First-principles data

GGA-PBEsol gives a slab cut parallel to the (100) plane of Y2AuSi2 (around 10 Å in thickness, indices relative to the ordered structure's axes) a calculated VBM–CBM gap of 0.00 eV. HSE06 predicts that a N dopant on an O site in Zn2BiSbO6 (No. 148) (sublattice concentration 1/18) (remark: doubtful: it includes the strain energy of another functional's geometry) has a ΔE_sub of 4.83 eV. HSE06 predicts that the (010) facet of Pd2Ni3GeSi3 (No. 38) (21.5 Å thick layer) (remark: doubtful: it includes the strain energy of another functional's geometry) has a specific surface energy of 1.60 J/m². GGA-PBEsol gives Sr3MgIn2 (No. 123) a ΔEf of -0.33 eV/atom.